| compound | symmetry | case | theory | net unpaired spin on all molybdenum atoms combined [electrons] | net unpaired spin on all oxygen atoms combined [electrons] | net unpaired spin on all zirconium atoms combined [electrons] |
|---|---|---|---|---|---|---|
| monoclinic ZrO2 | P2_1/c | Mo-on-Zr substitution, charge state +1, total spin 1/2, approximate point group C1 | HSE06 | 0.82 | 0.15 | 0.03 |